Q: What does DFT-LDA give for the (110) SrTcO3 surface in C2/m, monoclinic (10.4 Å slab) (remark: doubtful: it includes the strain energy of another functional's geometry)?
A: The surface energy σ is 0.90 J m⁻².

Q: What does MACE-MPA-0 (machine-learned potential) give for the (100) ZrCo2As2 surface in P4/nmm, tetragonal (4.0 Å slab)?
A: The surface energy σ is 0.99 J m⁻².